DFT results

Au5Sn [R32], +1.5% biaxial strain in the (0001) plane by DFT (r2SCAN) → avg. in-plane stress (+ = tension) 1.925 GPa
Tl3AgAu2Ca3 [#189], ε_biax = +3% in the (0001) plane, all other strains zero by DFT (PBEsol) → avg. in-plane stress (+ = tension) 3.509 GPa
Be3Ba3As2PH3 [#146], biaxially strained by +2.4% in the (10-10) plane by DFT (r2SCAN) → avg. in-plane stress (+ = tension) 2.761 GPa
IrCuMo4WTa [#25], biaxially strained by +3% in the (010) plane by DFT (r2SCAN) → avg. in-plane stress (+ = tension) 14.14 GPa
In2Ag3Cu3 [#166], ε_biax = +3% in the (10-10) plane, all other strains zero by DFT (PBEsol) → avg. in-plane stress (+ = tension) 6.170 GPa
Pt3Fe [#139], biaxially strained by +1.5% in the (001) plane by r2SCAN+rVV10 → avg. in-plane stress (+ = tension) 4.086 GPa
MnO (manganese(II) oxide) [#166], biaxially strained by -1.2% in the (0001) plane by DFT (PBEsol) (remark: doubtful) → avg. in-plane stress (+ = tension) -3.272 GPa
In3CuLu4 [#123], ε_biax = +2.4% in the (001) plane, all other strains zero by DFT (PBEsol) → avg. in-plane stress (+ = tension) 3.355 GPa
Sb2InSn [#123], biaxially strained by -3% in the (001) plane by DFT (PBEsol) → avg. in-plane stress (+ = tension) -5.886 GPa
PbSnSeTe [#129], biaxially strained by +1.5% in the (001) plane by rev-vdW-DF2 → avg. in-plane stress (+ = tension) 1.756 GPa
TaMo2TiSi4 [#25], biaxially strained by -2.4% in the (100) plane by DFT (r2SCAN) → avg. in-plane stress (+ = tension) -6.375 GPa
Lu3ScGe4 [Cm], -2% biaxial strain in the (010) plane by DFT (r2SCAN) → avg. in-plane stress (+ = tension) -4.309 GPa
Sr2CuPd3P4 [P-4m2], -1.5% biaxial strain in the (001) plane by DFT (r2SCAN) → avg. in-plane stress (+ = tension) -2.316 GPa
Ni2GeSi [P4/nmm], +3% biaxial strain in the (001) plane, other dimensions held by DFT (r2SCAN) → avg. in-plane stress (+ = tension) 8.578 GPa
Zn2Mg [#15], biaxially strained by +1% in the (001) plane by DFT (PBEsol) (remark: doubtful) → avg. in-plane stress (+ = tension) 1.046 GPa
SnBa6O8 [#225], ε_biax = +3% in the (001) plane, all other strains zero by DFT (r2SCAN) → avg. in-plane stress (+ = tension) 4.637 GPa
B20 chromium monosilicide, biaxially strained by +3% in the (110) plane by DFT (r2SCAN) → avg. in-plane stress (+ = tension) 11.84 GPa
RhIrMnV [#47], biaxially strained by +4.5% in the (001) plane by DFT (r2SCAN) (remark: doubtful) → avg. in-plane stress (+ = tension) 9.816 GPa
HgGeSe [#31], biaxially strained by +3.6% in the (001) plane by DFT (LDA) → avg. in-plane stress (+ = tension) 2.387 GPa
Mo4S3SeTe4 [#156], biaxially strained by +3% in the (0001) plane by r2SCAN+rVV10 → avg. in-plane stress (+ = tension) 5.356 GPa
HgAsSb [#156], biaxially strained by -1% in the (0001) plane by DFT (PBEsol) → avg. in-plane stress (+ = tension) -0.442 GPa
Ba2SiO4 [P21/m], -3.6% biaxial strain in the (100) plane by DFT (r2SCAN) → avg. in-plane stress (+ = tension) -3.329 GPa
LaNd2SnO [P4/mmm], -1% biaxial strain in the (001) plane by DFT (PBEsol) → avg. in-plane stress (+ = tension) -2.013 GPa
PoSe3 [#229], biaxially strained by +2.25% in the (001) plane by MS0 → avg. in-plane stress (+ = tension) 2.982 GPa
WTiO4 [I41md], +2.4% biaxial strain in the (001) plane by DFT (r2SCAN) → avg. in-plane stress (+ = tension) 8.691 GPa
In5Ga3Te8 [Pm], +1% biaxial strain in the (001) plane by DFT (LDA) → avg. in-plane stress (+ = tension) 0.955 GPa
InBi (indium bismuthide) [#129], biaxially strained by -2.4% in the (100) plane by DFT (r2SCAN) → avg. in-plane stress (+ = tension) -1.067 GPa
Ba3SrCu4O8 [Cm], +1% biaxial strain in the (010) plane by DFT (r2SCAN) → avg. in-plane stress (+ = tension) 1.715 GPa
Hg3MnSe4 [#215], biaxially strained by -0.5% in the (111) plane by DFT (PBEsol) → avg. in-plane stress (+ = tension) -0.399 GPa
In8Ge3 [#12], ε_biax = +3.6% in the (001) plane, all other strains zero by DFT (PBEsol) → avg. in-plane stress (+ = tension) 3.474 GPa
Rh4ZrY3 [#123], biaxially strained by -2% in the (001) plane by DFT (PBEsol) → avg. in-plane stress (+ = tension) -4.074 GPa
CaOF [#12], biaxially strained by +3.6% in the (001) plane by DFT (PBEsol) → avg. in-plane stress (+ = tension) 4.596 GPa